Simulation summary

Crystal & Space group & Case & Method & Result \\
\hline
cubic strontium titanium oxide & Pm$\bar{3}$m & at 4 GPa & PET-MAD-S 1.6 (machine-learned potential) & lowest optical phonon frequency at Γ (imaginary shown as negative) 75.07 cm-1 \\
orthorhombic TiNbAl$_6$ & Cmmm & - & optB88-vdW & lowest optical phonon frequency at Γ (imaginary shown as negative) 154.5 cm-1 \\
trigonal ordered GaP$_{0.5}$As$_{0.5}$ & P3m1 & +4.5% shear strain between [11-20] and [1-100] & DFT-PBEsol & lowest optical phonon frequency at Γ (imaginary shown as negative) 62.16 cm-1 \\
L12 TiZn$_3$ & - & - & DFT-PBE & lowest optical phonon frequency at Γ (imaginary shown as negative) 115.5 cm-1 \\
YScInN3 & Imm2 & +3.6% shear strain between [001] and [100] & DFT-PBEsol & lowest optical phonon frequency at Γ (imaginary shown as negative) 113.5 cm-1; direction-averaged optical dielectric constant 9.502; n$_∞$ (orientational average) 3.083 \\
trigonal MgSnZn$_2$O$_4$ & P3m1 & - & MACE-MPA-0 (machine-learned potential) & lowest optical phonon frequency at Γ (imaginary shown as negative) 33.80 cm-1 \\
CdI2-type magnesium bromide & P$\bar{3}$m1 & - & PBE+D3(BJ) & lowest optical phonon frequency at Γ (imaginary shown as negative) 93.99 cm-1; direction-averaged optical dielectric constant 3.449 \\
orthorhombic InGaAlSb$_3$ & Imm2 & +2% biaxial strain in the (100) plane, other dimensions held & PET-OMat-S (machine-learned potential) & lowest optical phonon frequency at Γ (imaginary shown as negative) 45.17 cm-1 \\